DFT results

[DFT-HSE06] Au9InBi2 [P-1, #2]: calculated VBM–CBM gap = 0.00 eV
[DFT-r2SCAN] RhPd3B2 [Pm]: ΔH_f = -0.31 eV atom⁻¹
[DFT-r2SCAN] Mg4PdPtSi2 [P-6m2, #187]: B_0 = 99 GPa
[DFT-r2SCAN] Na2MgZrS4 [P2/m, #10]: effective mass of holes at 2° to the a-axis = 0.57 mₑ, effective hole mass parallel to b = 1.1 mₑ, effective hole mass along a direction tilted 2° from the normal to the a–b plane = 6.5 mₑ